hybrid DFT (HSE06) gives AgSbSn in Amm2 an average DOS within approximately ±0.2 eV of the Fermi level of 0.288 states/eV per atom and an average Fermi velocity of 11.31 10⁵ m/s.